Computed values

We ran HSE06//r²SCAN+rVV10 on a rearranged form of bare monoclinic ZrO2(001), after replacing 0.9 O per nm² by 2 Cl each (1.07 nm² cell) and found that its E_v of the slab's upper half relative to E_vac is -8.98 eV and its E_CBM − E_vac for the slab's top half is -3.43 eV. When initially bare tetragonal SrTiO3(001), SrO-ended, after replacing 0.8 O per nm² by S (1.21 nm² supercell) is calculated with r²SCAN+rVV10, the E_v of the slab's upper half relative to E_vac is -4.53 eV and the E_CBM − E_vac for the slab's top half is -2.34 eV.